Computed values

1. PtSi in Pnma, MnP-type, b < a < c, (101)[010] shear, all other stress components relaxed: r²SCAN (remark: in r2SCAN the structure is unstable, or nearly so, even before it's strained) interatomic distance of the most elongated Pt-Si neighbor pair at 14% applied shear strain 3.145 angstrom, interatomic distance of the most elongated Pt-Si neighbor pair at 15.4% applied shear strain 3.199 angstrom, interatomic distance of the most elongated Pt-Si neighbor pair at 17.5% applied shear strain 3.296 angstrom, interatomic distance of the most elongated Pt-Si neighbor pair at 21% applied shear strain 3.628 angstrom